Computed values

r²SCAN run on CsKSb3 (space group Fmmm) finished: atomic volume = 44.8 Å^3/atom
MS2 run on tetragonal ordered Cd0.2Zn0.8Se (space group I-4m2) (remark: doubtful: it includes the strain energy of another functional's geometry) finished: formation enthalpy = -0.63 eV/atom
PBEsol run on tetragonal RuSrBa2S6 (space group I4/m), at a pressure of 4.5 GPa (remark: doubtful: the average over energy may be far from the value at the Fermi level itself, and can even change the other way) finished: electronic density of states near the Fermi level (within about 0.2 eV) = 0.515 states/eV per atom
PET-OMat-S (machine-learned potential) run on orthorhombic Al2GaBAs4 (space group Imm2) finished: atomic volume = 21.2 Å^3/atom
PET-OMAD-S (machine-learned potential) run on orthorhombic ordered Cd0.2Hg0.4Zn0.4S (space group C222_1) finished: atomic volume = 22.6 Å^3/atom
PBEsol run on tetragonal Pd9MnTa2 (space group P4/mmm) finished: compression modulus = 212 GPa
r²SCAN run on VCo4Ga3 (space group Cmcm), at 5 GPa finished: atomic volume = 11.4 Å^3/atom
r²SCAN run on monoclinic ordered CsPbI0.75Cl2.25 (space group Pm) finished: minimum distance from Pb to its nearest neighbors = 2.714 angstrom, longest Pb bond length in the first coordination shell = 3.440 angstrom